Within HSE06, SrAu3Ga (#129) is found to have a DOS within ~0.2 eV of EF of 0.248 states/eV per atom. In2Al4P3Sb3 (#156) ((0001) plane strained biaxially by -1%) was studied in PET-MAD-S 1.6 (machine-learned potential), where its strain energy Es equals 1.995 meV atom⁻¹ and its mean in-plane stress σ∥ (positive = tensile) equals -1.223 GPa. Within PBEsol+DMFT, Fe4Pd3Ni (#139) is found to have a largest lasting magnetic moment of any d shell in the paramagnetic regime of 2.589 μ_B and a highest instantaneous on-site magnetic moment of the d electrons of 2.795 μ_B. Cd3Zn4SSe6 (Cm) (+1.5% uniaxial strain along [010]) was studied in BEEF-vdW, where its calculated band gap Eg equals 0.96 eV. Within r²SCAN+rVV10, Nb3MoSe2Te6 (#156) (ε_[1-100] = -1.5%, uniaxial) (remark: doubtful: two programs disagree under rev-vdW-DF2) is found to have a lattice constant c of 27.61 angstrom. Within r2SCAN, NiAl3 (#47) is found to have a calculated band gap Eg of 0.00 eV. Experimentally, NiAl3 (Pnma) has a band gap of 0 eV (metallic, no gap). Zr3NbMg2C2 (#156) (P3m1-ordered, unlike-pair fraction 17%) was studied in PBEsol, where its DOS within ~0.4 eV of EF equals 0.740 states/eV per atom. C2H6Cl5SeTa (#36) (+2.25% [001]/[100] shear strain) was studied in LDA (remark: doubtful: the cell may not be fully relaxed), where its calculated band gap Eg equals 2.09 eV. Sr2GaSe4 (#14) was studied in DD-r²SCANH, where its calculated band gap Eg equals 1.91 eV. Within r2SCAN, ZnY2Pd3 (#123) ((001) plane strained biaxially by +2%) is found to have a mean atomic volume of 19.4 Å³/atom. Within PBEsol, RuNi3 (#221) is found to have a DOS within ~0.2 eV of EF of 1.768 states/eV per atom, a G_Hill of 109.2 GPa, an isotropic Young's modulus in the Voigt–Reuss–Hill (VRH) scheme of 287.2 GPa, an elastic stiffness c11 of 347.6 GPa, an elastic stiffness c12 of 214.6 GPa and an elastic stiffness c44 of 152.3 GPa. Within HSE06, La3LuBiSb3 (#38) ((001) plane strained biaxially by -0.75%) is found to have a DOS within ~0.2 eV of EF of 0.077 states/eV per atom. Within rVV10, Sc2SeTe2 (#166) ((0001) plane strained biaxially by +2.4%) is found to have a strain energy Es of 8.812 meV atom⁻¹ and a mean in-plane stress σ∥ (positive = tensile) of 2.027 GPa. Fe7Pt2Co5 (#123) was studied in r2SCAN (remark: doubtful: it includes the strain energy of another functional's geometry), where its ΔHf equals -0.21 eV per atom. Ni7Mg (Fm-3m) was studied in PBEsol, where its magnetic moment equals 0.37 μB/atom. Within HLE17, ordered NbReS3.5Te0.5 (#6) (ε_[010] = +1.5%, uniaxial) (remark: doubtful: the gap is so narrow that the bands may be inverted) is found to have a mh* (harmonic average over directions) of 1.907 m0. Within r2SCAN, Fe6GaGe (#187) ((0001) plane strained biaxially by -1%) is found to have a strain component in the direction normal to (0001) of 0.509 %. PtBr2 (#205) was studied in PBEsol, where its DOS within ~0.4 eV of EF equals 0.489 states/eV per atom. Within HSE06, RuRhNiCu (Cmm2) is found to have a mean atomic volume of 12.7 Å³/atom. TlNbO4 (#13) (at the lattice parameters of InNbO4) was studied in HSE06, where its me* equals 0.81 m0. Y5C (#166) (ε_[1-100] = +2.4%, uniaxial) was studied in r2SCAN, where its DOS within ~0.2 eV of EF equals 1.170 states/eV per atom, its strain energy Es equals 4.150 meV atom⁻¹ and its longitudinal stress in uniaxial tension (+) or compression (−) equals 1.931 GPa. Within r2SCAN, ordered MgGeP1.5As0.5 (#5) is found to have a mean atomic volume of 22.7 Å³/atom. Within HSE06@PBE, LiBiO3 (#161) is found to have a calculated band gap Eg of 1.79 eV. When LiBiO3 (Pccn) is measured, the optical gap is 1.7 eV (diffuse reflectance). TiZrVS6 (#156) (at the lattice parameters of HfZrVS6) was studied in rev-vdW-DF2, where its average distance from each atom to its closest neighbor equals 2.475 angstrom and its mean distance between the titanium site and the 6 closest atoms equals 2.455 angstrom.